First-principles data

mBEEF predicts that orthorhombic ordered In0.4Ga0.6P (Imm2, No. 44) (remark: doubtful: it includes the strain energy of another functional's geometry) has a ΔHf of -0.38 eV atom⁻¹. BEEF-vdW predicts that monoclinic TiVPd10 (C2/m, No. 12) has a ΔHf of -0.31 eV atom⁻¹. DFT-LDA gives ZnV2O6 (C2) (remark: doubtful: it includes the strain energy of another functional's geometry) a ΔHf of -2.40 eV atom⁻¹. PET-OMat-S (machine-learned potential) predicts that orthorhombic V5Ge (Cmmm, No. 65) has a ΔHf of -0.18 eV atom⁻¹. DFT (PBEsol) predicts that tetragonal Y2CoPt (P4/mmm, No. 123) has a ΔHf of -0.63 eV atom⁻¹. TM predicts that TiNi5 (Cmmm) (remark: doubtful: it includes the strain energy of another functional's geometry) has a ΔHf of -0.28 eV atom⁻¹. r2SCAN-L predicts that tetragonal Ge2Si (I4/mmm, No. 139) has a ΔHf of 0.55 eV atom⁻¹. DFT-LDA predicts that Hf2ZrS4Te2 (P-3m1) (remark: doubtful: it includes the strain energy of another functional's geometry) has a ΔHf of -1.46 eV atom⁻¹.